{"compound": "HfZr3TiN5", "space_group": "R3m", "system": "neutral N vacancy (site 1 of 5), 40-atom cell, from the pure elements", "method": "DFT (PBEsol)", "remark": "doubtful: it includes the strain energy of another functional's geometry", "ΔEf [eV]": 3.7}